Simulation summary

| Formula | Symmetry | Theory | Density of states within about 0.4 eV of the Fermi level [states/eV per atom] |
|---|---|---|---|
| Ag₂Cu₃Al₂ | P3m1, no. 156 | HSE06 hybrid DFT | 0.202 |
| Zn₂Ag₃ | C2/m, no. 12 | DFT (PBEsol) | 0.245 |